DFT results

Within r²SCAN, a Ga atom (bonded to 4 O; 2.78 Å from the defect) at an O vacancy holding one H (charge -1; as H on metal; the missing O was bonded to 1 In, 1 Ga and 1 Zn; nearest metals In at 1.7 Å, Ga at 1.8 Å, Zn at 2.1 Å, Zn at 2.8 Å and Ga at 3.1 Å) in a-InGaZnO4 (cooling rate 3 K/ps) (remark: not checked against measurements; a learned potential made the glass; metals trap two of the electrons, and in HSE06 such forms are almost never as stable as charge +1; without the cell's charged background, about 0.2 eV higher per unit of positive charge; with the core hole its sign may differ) is found to have an initial-state chemical shift of the Ga 1s binding energy from its mean in the defect-free film of 0.23 eV and an initial-state gallium 1s core-electron binding energy minus that of the same atom without the defect of -0.04 eV.